{"compound": "stannane", "space_group": "I-43m, cubic", "method": "GLLB-SC", "remark": "doubtful", "orientationally averaged effective hole mass (harmonic average) [m₀]": 1.181}
{"compound": "Na2Sb2SeS3", "space_group": "C2/m, monoclinic", "method": "MS-B86bl", "orientationally averaged effective hole mass (harmonic average) [m₀]": 1.047}
{"compound": "Pb3HgS3Se", "space_group": "R3m", "method": "DFT (r2SCAN)", "orientationally averaged effective hole mass (harmonic average) [m₀]": 0.580}
{"compound": "C18H12P4", "space_group": "P-1, triclinic", "method": "rVV10", "orientationally averaged effective hole mass (harmonic average) [m₀]": 1.431}
{"compound": "C2Br3N", "space_group": "P21/c, monoclinic", "system": "under 1.5 GPa", "method": "r²SCAN+D3(BJ)", "remark": "doubtful", "orientationally averaged effective hole mass (harmonic average) [m₀]": 2.756}
{"compound": "As2S2Se", "space_group": "R3m", "system": "-0.5% biaxial strain in the (0001) plane", "method": "HSE06+D3", "remark": "doubtful", "orientationally averaged effective hole mass (harmonic average) [m₀]": 0.458}
{"compound": "Ba2In2O5", "space_group": "Ima2", "system": "+0.5% biaxial strain in the (001) plane", "method": "DFT (r2SCAN)", "remark": "doubtful", "orientationally averaged effective hole mass (harmonic average) [m₀]": 0.727}
{"compound": "C6H8B2Se4", "space_group": "P-1, triclinic", "method": "r²SCAN+rVV10", "orientationally averaged effective hole mass (harmonic average) [m₀]": 3.699}
{"compound": "CdGa4P4Se", "space_group": "Cm, monoclinic", "method": "DFT (r2SCAN)", "orientationally averaged effective hole mass (harmonic average) [m₀]": 0.260}
{"compound": "ZrTeSe4", "space_group": "C2/m, monoclinic", "system": "under biaxial strain of +3% in the (100) plane", "method": "v2-sregTM", "orientationally averaged effective hole mass (harmonic average) [m₀]": 0.191}
{"compound": "C2H7N3O2", "space_group": "P-1, triclinic", "system": "under 2 GPa", "method": "DFT-LDA", "orientationally averaged effective hole mass (harmonic average) [m₀]": 2.859}
{"compound": "Ca3BiClBr2", "space_group": "P4/mmm", "method": "DFT (r2SCAN)", "orientationally averaged effective hole mass (harmonic average) [m₀]": 0.350}